{"formula": "Ge4S2SeTe", "sg": "Pm, #6", "xc": "LDA", "remark": "doubtful: the gap is so narrow that the bands may be inverted", "average electron effective mass [m_0]": 0.15}
{"formula": "InAlSr6N6", "sg": "P-6, #174", "xc": "PW91", "average electron effective mass [m_0]": 0.19}
{"formula": "AlGaIn2O6", "sg": "R3, #146", "xc": "PW91", "average electron effective mass [m_0]": 0.22}
{"formula": "ordered WS0.5Se1.5", "sg": "Pmc2_1, #26", "xc": "r²SCAN+D3(BJ)", "remark": "doubtful", "average electron effective mass [m_0]": 0.69}
{"formula": "GaAl3In2Y2O12", "sg": "R3, #146", "xc": "GGA-PBEsol", "average electron effective mass [m_0]": 0.34}
{"formula": "AlGaSeS2", "sg": "Cm, #8", "xc": "rev-vdW-DF2", "average electron effective mass [m_0]": 0.60}
{"formula": "CdPbSe2", "sg": "Pmn2_1, #31", "xc": "r²SCAN", "remark": "doubtful", "average electron effective mass [m_0]": 0.31}
{"formula": "Pb2CdCl6", "sg": "P-31m, #162", "xc": "GGA-PBEsol", "average electron effective mass [m_0]": 0.38}
{"formula": "ZrCaO3", "sg": "Imma, #74", "xc": "GGA-PBE", "average electron effective mass [m_0]": 0.70}
{"formula": "Ga4Te2SeS", "sg": "Cm", "xc": "r²SCAN+D3(BJ)-ATM", "remark": "doubtful", "average electron effective mass [m_0]": 0.31}
{"formula": "BiTeCl", "sg": "P6_3mc, #186", "case": "2D form, layer count 2", "xc": "LDA", "average electron effective mass [m_0]": 0.18}
{"formula": "Ti2NiCoO6", "sg": "R3, #146", "xc": "r²SCAN", "remark": "not the ground state", "average electron effective mass [m_0]": 2.70}
{"formula": "Hf2TiSi3C6", "sg": "P31m", "xc": "GGA-PBE", "remark": "doubtful", "average electron effective mass [m_0]": 0.36}
{"formula": "Al2Sc2InYN6", "sg": "C2, #5", "xc": "GGA-PBE", "remark": "doubtful", "average electron effective mass [m_0]": 0.52}
{"formula": "HfGe2N4", "sg": "Fd-3m, #227", "xc": "r²SCAN", "average electron effective mass [m_0]": 0.74}
{"formula": "InSbSe3", "sg": "R3m, #160", "xc": "r²SCAN+D4", "average electron effective mass [m_0]": 0.20}
{"formula": "Pb5SnO6", "sg": "Pm", "case": "sheet, 1 layer", "xc": "rVV10", "average electron effective mass [m_0]": 0.49}
{"formula": "PbC2O4", "sg": "P-1", "case": "sheet, 1 layer", "xc": "rev-vdW-DF2", "average electron effective mass [m_0]": 2.19}
{"formula": "AlGaInAs3", "sg": "P3m1, #156", "xc": "LDA", "remark": "doubtful: the gap is so narrow that the bands may be inverted", "average electron effective mass [m_0]": 0.03}
{"formula": "Mo2S3Se", "sg": "C2/m", "xc": "GLLB-SC", "remark": "doubtful", "average electron effective mass [m_0]": 0.57}
{"formula": "WSSe", "sg": "R3m, #160", "case": "2D form, thickness 1 layer", "xc": "optB86b-vdW", "remark": "doubtful", "average electron effective mass [m_0]": 0.65}
{"formula": "Bi2Sc2S3Te3", "sg": "Cm", "xc": "PBE+D3(BJ)", "average electron effective mass [m_0]": 0.50}
{"formula": "Ca2SrF6", "sg": "Immm, #71", "xc": "GGA-PBE", "average electron effective mass [m_0]": 0.54}
{"formula": "InGaSe2", "sg": "P63mc", "xc": "r²SCAN+D4", "average electron effective mass [m_0]": 0.13}